First-principles data

compound  symmetry  theory  CBM effective mass [m0]
Ac2ClF5  Immm, orthorhombic  DFT (r2SCAN)  0.52
K3Er2TmO6  C2/m, monoclinic  DFT (r2SCAN)  0.66
LiIn(CO3)2  R-3  DFT (r2SCAN)  0.92
SrCaZnP2  Cmc2_1, orthorhombic  DFT (r2SCAN)  0.36
Ag5GaCl8  I-4  r2SCAN+rVV10  0.50
Rb2AmCl6  I4/m  r2SCAN+rVV10  21.00
Sr3Co(CN)3  P63/m  DFT (r2SCAN)  0.94
Tl2HgSnTe4  I-42m, tetragonal  r2SCAN+rVV10  0.16